Simulation summary

LDA run on ordered AlTe0.5Se0.5, 2D slab finished: electron affinity (EA) = 4.03 eV